First-principles data

When the first transition state in the aqueous cleavage of the Si-O bond of Si(OH)F2-OSi(OH)3 (a cluster model of SiO2) by F⁻ with NH4⁺ (3 further explicit waters, etchant at 1 mol/L, its parts already together, associative path; at this point: Si-F forms) is calculated with ωB97M-V/SMD//B3LYP-D4, the Si-O Wiberg bond order (bond to the leaving group) is 0.73, the intrinsic atomic orbital charge on the central Si is 2.03 e, the intrinsic atomic orbital charge on the leaving O is -1.02 e and the Si-F Wiberg bond order (forming bond) is 0.17. When WF6_ad on the Si termination of tetragonal WSi2(112) already bearing W adatoms at an areal density of 18.5 nm⁻² (in-plane cell area 1.24 nm²) is calculated with optB88-vdW//rev-vdW-DF2 (remark: the same calculation in rev-vdW-DF2 missed its lab check on clean surfaces; an adsorbed state may be short-lived; it may split as it lands; the layer is metastable), the adsorption energy (negative if bound) is -4.68 eV. When an ordered monolayer of the thiol C10H5F17S (R-SH → RS* + ½ H2, R = 1H,1H,2H,2H-perfluorodecyl) on (110) face of bare copper (molecules packed at 3.19 per nm², 2 to a cell) is calculated with rev-vdW-DF2 (remark: not checked against measurements), the work function of the uncoated surface is 4.73 eV. When a surface Si atom (bonded to 3 Si, and to O of the adsorbate; 2.1 Å below the adsorbate-free surface's top heavy atom) beside reacted MoO2Cl2 (turned into BrCl2MoO2 (with Br from the slab, on Si)) on Br–Si(100)(2×1) with one Si–Br bond per dimer atom (adsorbate coverage of 0.85 per nm²) is calculated with r2SCAN+rVV10 (remark: other products may be lower), the shortest bond length Si-Si is 2.36 Å, the longest bond length Si-Si is 2.39 Å and the bond length Si-O (to the adsorbate) is 1.65 Å.